Computed values

Formula  Space group  System  Method  Remark  Mean electron effective mass [m_e]
InGaSSe  -  sheet  DFT (PBE)  -  0.20
Ga$_8$SnGeO$_{16}$  P$\bar{1}$  -1% biaxial strain parallel to (010)  SCAN  -  0.27
Cd4PTe2Br  Pmm2  -  PW91  doubtful: the gap is so narrow that the bands may be inverted  0.07
LaAlO$_3$  I4/mcm  sheared by +1.5% between the [110] and [001] axes  DFT (PBEsol)  -  0.62
Na$_2$O  Pnma  -  PBE+D3(BJ)  -  0.29
Bi$_4$Sb$_2$S$_9$  -  2D slab  DFT (PBEsol)  -  0.15
SrHfO$_2$  R3m  -  DFT (PBEsol)  doubtful  0.90
Sc$_2$In$_3$AlN$_6$  P2/m  -  DFT (PBE)  -  0.12